## Ca2PtAu in Fm-3m, neutral N interstitial (N(i)), supercell of 32 atoms
LDA results
density of states within about 0.4 eV of the Fermi level: 0.409 states/eV per atom

## MnPd7 in Fm-3m
r2SCAN results
remark: not the ground state
density of states within about 0.4 eV of the Fermi level: 0.928 states/eV per atom
spin polarisation near the Fermi level: -32.26 %
largest spin moment on one atom: 4.372 μB

## LaY3Si4 in Cm
r²SCAN+rVV10 results
density of states within about 0.4 eV of the Fermi level: 0.571 states/eV per atom

## ordered Zr2Ge0.5Si0.5 in P4/mcc, neutral antisite Ge on the Si sublattice (GeSi), supercell of 24 atoms
PBEsol results
density of states within about 0.4 eV of the Fermi level: 0.587 states/eV per atom